DFT results

GLLB-SC gives Te₂AsPCl₂ (Cm, no. 8) a calculated electronic band gap of 1.30 eV.
HSE06 predicts that ZrCoNi (Cmcm, no. 63) has a calculated electronic band gap of 0.00 eV.
MACE-MPA-0 (machine-learned potential) gives VCu₅ (Cmmm, no. 65) (remark: without LO-TO splitting) a highest optical phonon frequency at Γ of 223 1/cm.
r2SCAN predicts that PtAgF₆ (C2/m, no. 12) has a density of 5.887 g cm⁻³, an average nearest-neighbour interatomic distance of 1.965 Å, a unit cell dimension a of 8.893 Å, a b-axis lattice constant of 5.677 Å, a cell parameter along the c axis of 5.087 Å and a β (conventional cell) of 113.7 deg.
SOGGA gives Ag₂InH₅ (Cmcm, no. 63) a D(E) averaged from about 0.4 eV below to about 0.4 eV above E_F of 0.121 states/eV per atom.
LAK gives NiAuSn₈ (C222, no. 21) (-3% biaxial strain in the (001) plane) a calculated electronic band gap of 0.00 eV.
AM05 predicts that WRuCu (I4mm, no. 107) (on the lattice of NbRuCu) has a D(E) averaged from about 0.2 eV below to about 0.2 eV above E_F of 1.170 states/eV per atom, an average Fermi velocity of 1.909 10⁵ m/s, a spin polarisation near the Fermi level of 0.84 % and a largest local spin magnetic moment μ_spin of 0.128 μ_B.
LDA predicts that sodium octafluorotantalate (Na₃TaF₈) (C2/c, no. 15) has a calculated electronic band gap of 4.83 eV.